Computed values

## HfZr₂TiO₈ [Pm]
SCAN results
computed band gap: 3.86 eV

## Cs₂PtCl₂Br₂ [Pmm2], (001) in-plane biaxial strain of -3%
HISS results
computed band gap: 4.08 eV

## Nb₂V₂GeSi [P4mm]
hybrid DFT (HSE06) results
computed band gap: 0.00 eV

## WRuIr₂ [P4/mmm]
MS-B86bl results
computed band gap: 0.00 eV

## ZrNbMo [P3m1]
WC results
computed band gap: 0.00 eV

## CuGa₃P₂Te₂ [P4̄m2], cell parameters taken from CuGa₃P₂Se₂
hybrid DFT (HSE06) results
computed band gap: 1.05 eV

## Ba₂NaIn [Immm]
hybrid DFT (HSE06) results
computed band gap: 0.00 eV

## MgCdSSe [Pmm2], under 0.5 GPa
hybrid DFT (HSE06) results
computed band gap: 2.66 eV

## ordered W₀.₅Mo₀.₅C [Pmm2]
HISS results
computed band gap: 0.00 eV
observed: W0.5Mo0.5C (hexagonal, P-6m2): band gap = 0 eV (a metal, no gap)

## LaPdCu₂ [R3m]
BLYP results
computed band gap: 0.00 eV

## La₄Te₂Se₂H₃F [Cm]
hybrid DFT (HSE06) results
computed band gap: 2.23 eV

## ZnPbP₂ [I4̄2d], (001) in-plane biaxial strain of +2%
DFT (r2SCAN) results
computed band gap: 0.00 eV

## Ta₃Co₄Rh [Cmmm]
DFT (LDA) results
computed band gap: 0.00 eV

## La2Ni3Ge [P-6m2], -0.5% biaxial strain in the (0001) plane
MS0 results
computed band gap: 0.00 eV

## Y₂HfN [Immm]
DFT-PBEsol results
computed band gap: 0.00 eV

## Ba₂LaTaO₆ [C2/m], (001) in-plane biaxial strain of -1%
GW (G0W0 from HSE06) results
computed band gap: 5.51 eV

## MgCd₂S₃ [Immm], under +1.5% shear between [010] and [001]
DD-r2SCANH results
computed band gap: 1.90 eV

## BaIn₂ [Imma]
hybrid DFT (HSE06) results
computed band gap: 0.00 eV

## MgCdSTe [R3m], +2% biaxial strain in the (0001) plane
hybrid DFT (HSE06) results
computed band gap: 1.70 eV

## CaIrSn₃ [I4mm]
hybrid DFT (HSE06) results
computed band gap: 0.00 eV

## cubic InN
WC results
computed band gap: 0.00 eV
observed: band gap = 0.61 eV (zincblende, direct)

## monoclinic Cu₂SnS₃
HISS results
computed band gap: 1.41 eV

## Sc3IrIn2Al3 [P-62m]
HSE12 results
computed band gap: 0.00 eV

## Lu₂TeSeH₂ [P6̄m2]
hybrid DFT (HSE06) results
computed band gap: 2.17 eV